First-principles data

Cu2ZnSnSe3Te (Cm) by PET-MAD-S 1.6 (machine-learned potential) => G$_{Hill}$ 23.84 GPa, polycrystalline Young's modulus (Hill) 62.81 GPa, ν$_{VRH}$ 0.317, isotropic aggregate V$_P$ 3.943 km s⁻¹, transverse sound velocity v$_t$ of the polycrystalline aggregate 2.041 km s⁻¹, θ$_D$ from the mean sound velocity 234.2 K
In1 O1 Sc1 Yb2 (P4/mmm) by MACE-MPA-0 (machine-learned potential) => G$_{Hill}$ 39.01 GPa, polycrystalline Young's modulus (Hill) 95.71 GPa, elastic constant C$_{11}$ 102.0 GPa, elastic constant C$_{12}$ 23.46 GPa, elastic constant C$_{13}$ 45.98 GPa, elastic constant C$_{33}$ 91.42 GPa
Co1 Ni1 Rh2 (C2/m) by SevenNet-l3i5 (machine-learned potential) => G$_{Hill}$ 72.47 GPa, polycrystalline Young's modulus (Hill) 189.9 GPa, ν$_{VRH}$ 0.310, isotropic aggregate V$_P$ 5.026 km s⁻¹, transverse sound velocity v$_t$ of the polycrystalline aggregate 2.635 km s⁻¹, θ$_D$ from the mean sound velocity 374.5 K
magnesium sulfide (P4$_2$/mnm) by PBEsol => G$_{Hill}$ 7.97 GPa, polycrystalline Young's modulus (Hill) 22.74 GPa, elastic constant C$_{11}$ 50.64 GPa, elastic constant C$_{12}$ 49.77 GPa, elastic constant C$_{13}$ 48.08 GPa
Ga3 Ti2 Zn1 (R$\bar{3}$m) by PET-MAD-S 1.6 (machine-learned potential) => G$_{Hill}$ 73.06 GPa, polycrystalline Young's modulus (Hill) 177.3 GPa, elastic constant C$_{11}$ 192.0 GPa, elastic constant C$_{12}$ 53.60 GPa, elastic constant C$_{13}$ 54.34 GPa, elastic constant C$_{33}$ 223.0 GPa
C4 La1 Y1 (Cmmm) by PET-OMat-S (machine-learned potential) => G$_{Hill}$ 26.63 GPa, polycrystalline Young's modulus (Hill) 73.41 GPa, ν$_{VRH}$ 0.378, isotropic aggregate V$_P$ 5.273 km s⁻¹, transverse sound velocity v$_t$ of the polycrystalline aggregate 2.332 km s⁻¹, θ$_D$ from the mean sound velocity 313.7 K
Cs1 I6 K2 Tl3 (Cm) by MACE-MPA-0 (machine-learned potential) => G$_{Hill}$ 4.98 GPa, polycrystalline Young's modulus (Hill) 12.90 GPa, max. Γ phonon freq. (computed cell) 87.22 cm^-1, enthalpy of mixing ΔH$_{mix}$ from the R3m end members KTlI$_2$ and CsTlI$_2$ 3.624 meV per atom, ν$_{VRH}$ 0.296, isotropic aggregate V$_P$ 1.951 km s⁻¹
O3 Pd1 Ra1 (P6$_3$mc) by PET-MAD-S 1.6 (machine-learned potential) => G$_{Hill}$ 31.67 GPa, polycrystalline Young's modulus (Hill) 83.19 GPa, elastic constant C$_{11}$ 126.4 GPa, elastic constant C$_{12}$ 48.71 GPa, elastic constant C$_{13}$ 32.71 GPa, elastic constant C$_{33}$ 194.2 GPa
Au4 Ca3 Sb4 Sr1 (Fmm2) by PET-OMAD-S (machine-learned potential) => G$_{Hill}$ 26.23 GPa, polycrystalline Young's modulus (Hill) 67.48 GPa, max. Γ phonon freq. (computed cell) 187.8 cm^-1, ν$_{VRH}$ 0.286, isotropic aggregate V$_P$ 3.287 km s⁻¹, transverse sound velocity v$_t$ of the polycrystalline aggregate 1.799 km s⁻¹
Au1 Ga1 Hf4 N2 (P$\bar{6}$m2) by PET-MAD-S 1.6 (machine-learned potential) => G$_{Hill}$ 89.76 GPa, polycrystalline Young's modulus (Hill) 226.4 GPa, elastic constant C$_{11}$ 274.2 GPa, elastic constant C$_{12}$ 82.09 GPa, elastic constant C$_{13}$ 110.1 GPa, elastic constant C$_{33}$ 268.9 GPa
Al2 O6 Sn1 Zn1 (P$\bar{3}$m1) by rev-vdW-DF2 => G$_{Hill}$ 54.94 GPa, polycrystalline Young's modulus (Hill) 136.9 GPa, elastic constant C$_{11}$ 283.6 GPa, elastic constant C$_{12}$ 109.2 GPa, elastic constant C$_{13}$ 52.30 GPa, elastic constant C$_{33}$ 63.07 GPa
Y2RuZn2 (I4/mmm) by PBEsol => G$_{Hill}$ 35.35 GPa, polycrystalline Young's modulus (Hill) 93.02 GPa, elastic constant C$_{11}$ 149.0 GPa, elastic constant C$_{12}$ 50.59 GPa, elastic constant C$_{13}$ 61.63 GPa, elastic constant C$_{33}$ 114.8 GPa
Ag2 La1 Mg1 Zn2 (P$\bar{3}$m1) by SevenNet-0 (machine-learned potential) => G$_{Hill}$ 13.94 GPa, polycrystalline Young's modulus (Hill) 38.44 GPa, elastic constant C$_{11}$ 88.58 GPa, elastic constant C$_{12}$ 48.31 GPa, elastic constant C$_{13}$ 37.20 GPa, elastic constant C$_{33}$ 64.28 GPa
NiHgF6 (R-3) by PET-OMat-S (machine-learned potential) => G$_{Hill}$ 6.79 GPa, polycrystalline Young's modulus (Hill) 18.73 GPa, elastic constant C$_{11}$ 32.43 GPa, elastic constant C$_{12}$ 15.23 GPa, elastic constant C$_{13}$ 25.17 GPa, elastic constant C$_{33}$ 54.77 GPa
Ba3 S1 Te2 (P$\bar{3}$m1) by PBEsol => G$_{Hill}$ 19.90 GPa, polycrystalline Young's modulus (Hill) 50.43 GPa, elastic constant C$_{11}$ 60.32 GPa, elastic constant C$_{12}$ 20.37 GPa, elastic constant C$_{13}$ 27.42 GPa
Br2 Ca3 I1 P1 (P4/mmm) by SevenNet-0 (machine-learned potential) => G$_{Hill}$ 19.95 GPa, polycrystalline Young's modulus (Hill) 51.54 GPa, elastic constant C$_{11}$ 88.14 GPa, elastic constant C$_{12}$ 14.43 GPa, elastic constant C$_{13}$ 18.49 GPa, elastic constant C$_{33}$ 92.00 GPa
Fe1 Ni5 (P$\bar{6}$m2) by PET-OMat-S (machine-learned potential) => G$_{Hill}$ 78.82 GPa, polycrystalline Young's modulus (Hill) 205.4 GPa, elastic constant C$_{11}$ 297.0 GPa, elastic constant C$_{12}$ 135.0 GPa, elastic constant C$_{13}$ 91.52 GPa, elastic constant C$_{33}$ 331.6 GPa
F6 K2 Mg1 Zn1 (Fm$\bar{3}$m) by PET-MAD-S 1.6 (machine-learned potential) => G$_{Hill}$ 45.47 GPa, polycrystalline Young's modulus (Hill) 115.1 GPa, max. Γ phonon freq. (computed cell) 535.4 cm^-1, enthalpy of mixing ΔH$_{mix}$ from the Pm$\bar{3}$m end members KZnF$_3$ and KMgF$_3$ 1.347 meV per atom, ν$_{VRH}$ 0.266, isotropic aggregate V$_P$ 6.264 km s⁻¹
RbCsSc2S4 (P-6m2) by PET-OMAD-S (machine-learned potential) => G$_{Hill}$ 31.92 GPa, polycrystalline Young's modulus (Hill) 79.26 GPa, elastic constant C$_{11}$ 89.47 GPa, elastic constant C$_{12}$ 29.00 GPa, elastic constant C$_{13}$ 28.95 GPa, elastic constant C$_{33}$ 108.9 GPa
BeAg2SnSe4 (I-4) by PET-MAD-S 1.6 (machine-learned potential) => G$_{Hill}$ 17.82 GPa, polycrystalline Young's modulus (Hill) 47.97 GPa, elastic constant C$_{11}$ 70.80 GPa, elastic constant C$_{12}$ 46.05 GPa, elastic constant C$_{13}$ 43.62 GPa, elastic constant C$_{33}$ 60.74 GPa
In5 P4 Sb1 (R3m) by MACE-MPA-0 (machine-learned potential) => G$_{Hill}$ 22.81 GPa, polycrystalline Young's modulus (Hill) 60.64 GPa, elastic constant C$_{11}$ 95.58 GPa, elastic constant C$_{12}$ 43.39 GPa, elastic constant C$_{13}$ 38.61 GPa, elastic constant C$_{33}$ 99.98 GPa
Cu2 In1 Mg4 (R$\bar{3}$m) by PET-MAD-S 1.6 (machine-learned potential) => G$_{Hill}$ 10.96 GPa, polycrystalline Young's modulus (Hill) 30.67 GPa, elastic constant C$_{11}$ 79.94 GPa, elastic constant C$_{12}$ 70.55 GPa, elastic constant C$_{13}$ 21.04 GPa, elastic constant C$_{33}$ 82.73 GPa
Hf1 S3 Se5 Zr3 (P3m1) by rVV10 => G$_{Hill}$ 23.03 GPa, polycrystalline Young's modulus (Hill) 57.16 GPa, elastic constant C$_{11}$ 116.2 GPa, elastic constant C$_{12}$ 25.43 GPa, elastic constant C$_{13}$ 11.67 GPa
Ca1 F1 I1 (P4/nmm) by PBEsol => G$_{Hill}$ 14.13 GPa, polycrystalline Young's modulus (Hill) 34.13 GPa, elastic constant C$_{11}$ 79.14 GPa, elastic constant C$_{12}$ 11.62 GPa, elastic constant C$_{13}$ 7.90 GPa